Computed values

Within DFT-HSE06, ordered Si1.5Sn0.5C (P3m1) (at 4 GPa) is found to have a near-Fermi-level density of states (DOS, window half-width ≈ 0.4 eV) of 0.080 states/eV per atom.
Within r²SCAN+rVV10, NbHfPt2Se8 (C2/m) (on the lattice of NbHfPt2S8) is found to have a near-Fermi-level density of states (DOS, window half-width ≈ 0.4 eV) of 0.273 states/eV per atom.
Within DFT-r2SCAN, BaGeHgSr (P4_2/mmc) is found to have a near-Fermi-level density of states (DOS, window half-width ≈ 0.4 eV) of 0.454 states/eV per atom and an energy relative to the ordered F-43m structure of 72.61 meV/atom.
Within SOGGA, GeHfRu (Pnma) (+1% biaxial strain in the (100) plane, other dimensions held) is found to have a near-Fermi-level density of states (DOS, window half-width ≈ 0.4 eV) of 0.434 states/eV per atom.
Within AM05, Ti2Ru2CoCuAl2 (P-4m2) (P-4m2 order with 33% unlike pairs) is found to have a near-Fermi-level density of states (DOS, window half-width ≈ 0.4 eV) of 0.399 states/eV per atom.
Within HISS, Ag8BiCa2Sb (P-4m2) (+4.5% shear strain between [100] and [001]) is found to have a near-Fermi-level density of states (DOS, window half-width ≈ 0.4 eV) of 0.305 states/eV per atom.
Within DFT-PBEsol, Cu2PbS4Zn (Ama2) (on the lattice of Cu2ZnGeS4) is found to have a near-Fermi-level density of states (DOS, window half-width ≈ 0.4 eV) of 0.273 states/eV per atom.
BaCd2 (Imma) was studied in r²SCAN+rVV10, where its near-Fermi-level density of states (DOS, window half-width ≈ 0.4 eV) equals 0.738 states/eV per atom.
Within DFT-r2SCAN, NbSe3TeZr (Pm) (-1.5% biaxial strain in the (001) plane) is found to have a near-Fermi-level density of states (DOS, window half-width ≈ 0.4 eV) of 0.469 states/eV per atom.
ordered MnGa0.25Al0.75 (Pmmm) (no spin) was studied in MVS, where its near-Fermi-level density of states (DOS, window half-width ≈ 0.4 eV) equals 1.798 states/eV per atom.
C7Cr3Mo3N5W6 (P1) was studied in DFT-r2SCAN, where its near-Fermi-level density of states (DOS, window half-width ≈ 0.4 eV) equals 0.322 states/eV per atom.
Within DFT-PBEsol, BaLa5O8 (I-4) is found to have a near-Fermi-level density of states (DOS, window half-width ≈ 0.4 eV) of 0.494 states/eV per atom.
Within DFT (LDA), O30Ti7W6 (P3) is found to have a near-Fermi-level density of states (DOS, window half-width ≈ 0.4 eV) of 0.283 states/eV per atom.
Ga6IrSeTe (P-6) was studied in DFT (LDA) (remark: doubtful), where its near-Fermi-level density of states (DOS, window half-width ≈ 0.4 eV) equals 0.332 states/eV per atom.
Within DFT-PBEsol, BaFe4O7 (P6_3/m) (+1.5% uniaxial strain along [1-100]) (remark: not the ground state) is found to have a near-Fermi-level density of states (DOS, window half-width ≈ 0.4 eV) of 0.708 states/eV per atom, a spin polarization around the Fermi energy of -57.10 % and a largest local spin magnetic moment μ_spin of 3.385 Bohr magnetons.
Within DFT-r2SCAN, Ni2Pd9S (P4/mmm) is found to have a near-Fermi-level density of states (DOS, window half-width ≈ 0.4 eV) of 1.205 states/eV per atom, a spin polarization around the Fermi energy of -43.15 % and a largest local spin magnetic moment μ_spin of 0.990 Bohr magnetons.
Co6Ge2Sc3U (P3m1) (+2% biaxial strain in the (0001) plane) was studied in SCAN+rVV10, where its near-Fermi-level density of states (DOS, window half-width ≈ 0.4 eV) equals 0.904 states/eV per atom.
Within DFT-r2SCAN, Ni7Zn3 (C2/m) (no spin) is found to have a near-Fermi-level density of states (DOS, window half-width ≈ 0.4 eV) of 1.070 states/eV per atom and an energy with respect to the ferromagnetically initialized state of 25.38 meV per Ni atom.
TiSn3S7Te (P3m1) (+2.4% uniaxial strain along [11-20]) was studied in DFT-HSE06 (remark: doubtful: the average over energy may be far from the value at the Fermi level itself, and can even change the other way), where its near-Fermi-level density of states (DOS, window half-width ≈ 0.4 eV) equals 0.169 states/eV per atom.
Within DFT (LDA), Sr2MnGa2O6 (R-3m) (at 5 GPa) is found to have a near-Fermi-level density of states (DOS, window half-width ≈ 0.4 eV) of 0.088 states/eV per atom, a spin polarization around the Fermi energy of -69.95 % and a largest local spin magnetic moment μ_spin of 2.720 Bohr magnetons.
Within DFT-PBEsol, PdSe3SnTe (P2_1) (+2% uniaxial strain along [010], other dimensions held) is found to have a near-Fermi-level density of states (DOS, window half-width ≈ 0.4 eV) of 0.321 states/eV per atom, an E(ε) − E(0) of 2.586 meV/atom and a uniaxial stress (tension positive) of 1.583 GPa.
Within N12, LaAg2AlPb (I41/amd) is found to have a near-Fermi-level density of states (DOS, window half-width ≈ 0.4 eV) of 0.485 states/eV per atom.
Within DFT-r2SCAN, BaMn2PSb (I4mm) (spins alternating (001) planes) is found to have a near-Fermi-level density of states (DOS, window half-width ≈ 0.4 eV) of 0.659 states/eV per atom and a largest local spin magnetic moment μ_spin of 2.323 Bohr magnetons.
CHf4NO2 (P4/mmm) was studied in DFT-r2SCAN, where its near-Fermi-level density of states (DOS, window half-width ≈ 0.4 eV) equals 0.338 states/eV per atom.
Si3Y (I4/mmm) was studied in AM05, where its near-Fermi-level density of states (DOS, window half-width ≈ 0.4 eV) equals 0.374 states/eV per atom.
Within v2-sregTM, CoS6Ti3 (R-3) is found to have a near-Fermi-level density of states (DOS, window half-width ≈ 0.4 eV) of 0.523 states/eV per atom.
Within DFT-PBEsol, FeHfPb (Pnma) (remark: doubtful: the average over energy may be far from the value at the Fermi level itself, and can even change the other way) is found to have a near-Fermi-level density of states (DOS, window half-width ≈ 0.4 eV) of 0.803 states/eV per atom.
ordered Zr0.5Ti1.5B (P-1) (+1.5% biaxial strain in the (100) plane) was studied in vdW-DF-cx, where its near-Fermi-level density of states (DOS, window half-width ≈ 0.4 eV) equals 0.830 states/eV per atom.
Within AM05, BaHO2V (P4/mmm) is found to have a near-Fermi-level density of states (DOS, window half-width ≈ 0.4 eV) of 0.522 states/eV per atom and a largest local spin magnetic moment μ_spin of 1.320 Bohr magnetons.
FeSeO4 (iron(II) selenate) (Cmcm) was studied in DFT-r2SCAN (remark: not the ground state), where its near-Fermi-level density of states (DOS, window half-width ≈ 0.4 eV) equals 0.152 states/eV per atom, its spin polarization around the Fermi energy equals 76.15 % and its largest local spin magnetic moment μ_spin equals 3.643 Bohr magnetons.
Within DFT-PBEsol, AuCo7In4 (P-6m2) is found to have a near-Fermi-level density of states (DOS, window half-width ≈ 0.4 eV) of 1.374 states/eV per atom, a spin polarization around the Fermi energy of -68.28 % and a largest local spin magnetic moment μ_spin of 1.594 Bohr magnetons.
Within HISS, Al7CoMoRu2 (Cm) is found to have a near-Fermi-level density of states (DOS, window half-width ≈ 0.4 eV) of 0.136 states/eV per atom, a spin polarization around the Fermi energy of -5.17 % and a largest local spin magnetic moment μ_spin of 1.865 Bohr magnetons.